Computed values

In3P2As [Imm2] / DFT-PBEsol / bulk modulus B 63 GPa
Cs2MgBrClI2 [Immm] / DFT-PBEsol / bulk modulus B 16 GPa
potassium zirconium ruthenium oxide (K2ZrRuO6) [Fm-3m] / DFT-PBEsol / bulk modulus B 170 GPa
Ga5P2As2Sb [Imm2] / PET-OMAD-S (machine-learned potential) / bulk modulus B 65 GPa
cubic inverse perovskite Sr3SiO / DFT-PBEsol / bulk modulus B 53 GPa
LaNiP [I41md] / MACE-MPA-0 (machine-learned potential) / bulk modulus B 104 GPa
Ta2Mo5 intermetallic [I4/mmm] / PET-MAD-S 1.6 (machine-learned potential) / bulk modulus B 172 GPa
Rh2CuAl4 intermetallic [P4/mmm] / DFT-PBEsol / bulk modulus B 153 GPa
Ta2PtAl3 intermetallic [R-3m] / EAM (force field) (remark: doubtful: it relaxed to a cell whose proportions differ from the given one's by over 8%) / bulk modulus B 133 GPa
Zr2Ta2CN [P2/m] / DFT-PBEsol / bulk modulus B 197 GPa
Ga2Al2N3P [P3m1] / DFT-PBEsol / bulk modulus B 148 GPa
TiCo4Ag3 intermetallic [I4/mmm] / PET-OMat-S (machine-learned potential) / bulk modulus B 126 GPa
Zr2MgAl intermetallic [Pmmm] / SevenNet-0 (machine-learned potential) (remark: doubtful: it relaxed to a cell whose proportions differ from the given one's by over 8%) / bulk modulus B 79 GPa
SrVAsO6 [P312] / PET-OMat-S (machine-learned potential) / bulk modulus B 106 GPa
cadmium mercury zinc telluride (Cd4HgZnTe6) [P3m1] / DFT-PBEsol / bulk modulus B 42 GPa
CuNi2Al3 intermetallic [P4/mmm] / PET-OMAD-S (machine-learned potential) / bulk modulus B 142 GPa
lithium thioindate (LiInS2) [P3m1] / AM05 / bulk modulus B 46 GPa
rubidium sodium cadmium oxide (RbNaCdO2) [C2/m] / MACE-MPA-0 (machine-learned potential) / bulk modulus B 35 GPa
BaLuO6I [P312] / DFT-PBEsol / bulk modulus B 80 GPa
ordered Ba0.5Ca1.5IrAgN [Fmmm] / DFT-PBEsol / bulk modulus B 81 GPa
calcium magnesium titanium oxide (CaMgTi2O6) [R3] / rigid-ion Morse (force field) / bulk modulus B 149 GPa
ordered Rb0.5Cs0.5YSe2 [P-6m2] / PET-OMAD-S (machine-learned potential) / bulk modulus B 37 GPa
potassium nitrite (KNO2) [C2] / GAM / bulk modulus B 19 GPa
LiCuInAlTeS3 [P1] / DFT-PBEsol / bulk modulus B 54 GPa